- (10-11) Fe4Co surface (space group P-3m1), thickness t = 8.4 Å: GGA-PBEsol (remark: doubtful) E_vac − EF 4.64 eV